| Crystal | Case | Method | Remark | Effective number of neighbours coordinating lead | Maximum atomic displacement of Pb relative to its ideal position [angstrom] | Average distance from Ti to its bonded neighbors [angstrom] | Shortest Ti–ligand distance [angstrom] | Effective number of neighbours coordinating titanium | Maximum atomic displacement of Ti relative to its ideal position [angstrom] |
|---|---|---|---|---|---|---|---|---|---|
| perovskite-type SrTiO3 in which lead replaces 1 of the strontium atoms in 8 formula units | stress-free, space group R3 | r²SCAN+rVV10 | not checked against measurements | 11.3 | 0.15 | 1.947 | 1.897 | 5.8 | 0.10 |